compound, symmetry, theory, remark, result
orthorhombic RuZrB(201) slab, No. 51, DFT-PBEsol, -, surface energy γ 2.9 J m-2
tetragonal Zr3Si(210) slab, No. 86, DFT (r2SCAN), -, surface energy γ 2.0 J m-2
tetragonal Ga7Ag16TlB8O32(001) slab, No. 82, DFT (r2SCAN), -, surface energy γ 0.9 J m-2
cubic AgRu15Ti16(110) slab, No. 225, DFT (r2SCAN), -, surface energy γ 2.6 J m-2
trigonal Cd2SrAs2, No. 164, r²SCAN+rVV10, -, cell volume per atom 25 Å³/atom
triclinic Cu21Mn3Si3O32P5, No. 1, DFT (r2SCAN), -, elastic modulus (E) 61 GPa
BAsSe3, P21/c, r²SCAN+rVV10, -, density ρ 4.09 g/cm³; decomposition energy (negative if stable) 58 meV atom⁻¹; atomisation energy per atom 3.60 eV per atom
triclinic Bi7PmLa7IO32, No. 1, DFT (r2SCAN), -, shear modulus μ 41 GPa; elastic modulus (E) 110 GPa
monoclinic MoTa8N15, No. 12, DFT (r2SCAN), -, magnetic moment 0.0 μB/atom
triclinic TcAlGa6Si8O28, No. 1, DFT (r2SCAN), -, cell volume per atom 11 Å³/atom
Ca4ZnO5, I4, hybrid DFT (HSE06), -, E_form -2.6 eV per atom
triclinic WNb5Li6OF35, No. 1, G0W0 from r²SCAN, -, calculated G0W0 band gap 8.31 eV
hexagonal Hf2AlScN2(10-10) slab, No. 194, DFT (r2SCAN), -, surface energy γ 1.6 J m-2
orthorhombic Au32AgSr18, No. 25, r²SCAN+rVV10, -, area-weighted mean surface energy from the Wulff construction 0.69 J m-2; area fraction of the dominant facet family in the Wulff shape 47 %; flatness of the equilibrium crystal shape 2.1; elongation of the equilibrium crystal shape 1.01; Wulff crystal sphericity 0.83; formation energy of a 5-nanometer particle -0.548 eV per atom
monoclinic W2Rb3O8, No. 12, DFT (r2SCAN), -, shear modulus μ 11 GPa; elastic modulus (E) 30 GPa
Zr6PtCd, Pm-3, DFT (r2SCAN), -, bulk modulus K 117 GPa
trigonal WV13Ta6S38, No. 147, DFT (r2SCAN), the magnetic order is undecided, largest atomic magnetic moment 1.78 μB; spontaneous magnetization 0.16 T; abs(P(E_F)) 94 %
orthorhombic GaTa5Si3(301) slab, No. 62, DFT (r2SCAN), -, WF 4.4 eV
orthorhombic CrZn3N4, No. 31, DFT (r2SCAN), -, density ρ 5.60 g/cm³; decomposition energy (negative if stable) -36 meV atom⁻¹; atomisation energy per atom 3.65 eV per atom
orthorhombic PdY5Ge2, No. 63, DFT (r2SCAN), -, E_form -0.8 eV per atom
Ni2O, Pn-3m, DFT (r2SCAN), -, E_form -0.5 eV per atom
monoclinic IrSrBa(10-1) slab, No. 11, r²SCAN+rVV10, -, WF 2.6 eV
orthorhombic NaO2 (sodium superoxide), No. 64, DFT (r2SCAN), -, elongation of the equilibrium crystal shape 1.22; flatness of the equilibrium crystal shape 1.13; area fraction of the dominant facet family in the Wulff shape 39 %; area-weighted mean surface energy from the Wulff construction 0.23 J m-2; formation energy of a 5-nanometer particle -0.827 eV per atom; Wulff crystal sphericity 0.81
monoclinic HfScLaCaO6, No. 4, DFT (r2SCAN), -, cell volume per atom 13 Å³/atom